According to DFT-PBE, ZrHfSrBaO6 in C2/c has an energy of mixing from BaSrHf2O6 and BaSrZr2O6 in the Cmcm structure of 0.170 meV/atom.